[ωB97M-V//PBE0-D3(BJ)] gaseous Mo(Me-amd)3, Me-amd: N,N'-dimethylacetamidinato: energy of the doublet relative to the quartet = 60.5 kJ/mol
[ωB97M-V//PBE0-D3(BJ)] gaseous Co(iPr-amd)2, iPr-amd: N,N'-diisopropylacetamidinate: energy of the doublet relative to the quartet = 59.7 kJ/mol
[r2SCAN-D4//PBE0-D3(BJ)] gaseous Co(Me-amd)2, Me-amd: N,N'-dimethylacetamidinate (remark: a ground state's spin is unsure): energy of the doublet relative to the quartet = -1.1 kJ/mol
[PBE0-D3(BJ)] gaseous Co(OAc)2: energy of the doublet relative to the quartet = 49.6 kJ/mol
[r2SCAN-D4//ωB97X-D3(BJ)] gaseous Co(HCOO)Cp: energy of the doublet relative to the quartet = 0.2 kJ/mol
[r2SCAN-D4//PBE0-D3(BJ)] gaseous Co(triaz)2, triaz: 1,3-diisopropyltriazenido (remark: a ground state's spin is unsure): energy of the doublet relative to the quartet = -10.8 kJ/mol